Calculated properties

Sr2FeRuO6 (Fm-3m) was studied in WC, where its mean atomic volume equals 12 Å³/atom. Within r2SCAN meta-GGA, PbCd2ZnSe4 (Cm) is found to have a heat of formation of -0.7 eV atom⁻¹.